Simulation summary

When Nb2CN (Pmc21) (at 4.5 GPa) is calculated with GGA-PBEsol, the volume is 13.0 Å³/atom.
We ran BLYP on FePtPdNi (Pmmm, #47) ((010)-plane biaxial strain: -1.2%) and found that its net moment is 1.14 μB/atom.
We ran DFT-LDA on Mo2Re2S7Se (P3m1, #156) ((0001)-plane biaxial strain: +3%) and found that its density of states within about 0.4 eV of the Fermi level is 0.446 states/eV per atom.
We ran GGA-PBEsol on Pb2ZrSnO6 (Amm2) and found that its mean electron mass is 0.46 m_e.
We ran rVV10 on Bi2InSbS6 (R3m, #160) and found that its calculated band gap is 0.60 eV.
When CuAu-ordered AlGaN2 is calculated with GW (G0W0 from PBE), the calculated smallest direct gap is 3.816 eV.
We ran DFT-LDA on CrSSe (P3m1, #156) (under biaxial strain of -4.5% in the (0001) plane, other dimensions fixed) and found that its net moment is 0.67 μB/atom.
When Pb2HfTiO6 (P4/mmm, #123) (at 9 GPa) is calculated with r²SCAN (remark: doubtful), the mean electron mass is 0.77 m_e.
When Mg3Zn4S3Se4 (Imm2) (-1.5% biaxial strain in the (001) plane) is calculated with SevenNet-l3i5 (machine-learned potential), the energy relative to the unstrained cell is 1.960 meV/atom and the mean in-plane stress, positive in tension is -0.908 GPa.
When CdZnS2 (P6_3mc, #186) ((10-10)-plane biaxial strain: +1%) is calculated with Stillinger-Weber (force field), the volume is 22.4 Å³/atom.
We ran r²SCAN on PtF2 (P4_2/mnm, #136) and found that its density of states within about 0.2 eV of the Fermi level is 0.754 states/eV per atom.
When Mg3HgSeTe3 (R3m, #160) is calculated with PET-OMat-S (machine-learned potential), the volume is 33.2 Å³/atom.
We ran GGA-PBE on InGa2AlO6 (Cm, #8) ((001)-plane biaxial strain: -0.8%) and found that its hole mass (harmonic mean over directions) is 5.359 m_e, its energy relative to the unstrained cell is 1.116 meV/atom and its mean in-plane stress, positive in tension is -1.620 GPa.
We ran DFT-LDA on BaMnSO2 (P4/mmm) and found that its net moment is 0.00 μB/atom.
When InGaAlP3 (Cm, #8) (under uniaxial strain of -1.5% in the [010] direction) is calculated with GGA-PBE, the lattice constant a is 13.27 Å, the lattice constant b is 3.931 Å, the lattice constant c is 5.697 Å, the density is 3.767 g/cm³, the mean distance to the nearest neighbour is 2.407 Å and the shortest distance from P to its first shell of neighbours is 2.375 Å.
We ran GGA-PBE on Cs3RbCl4 (I4/mmm, #139) and found that its energy relative to the Cmmm order with 33% unlike pairs is 1.274 meV/atom.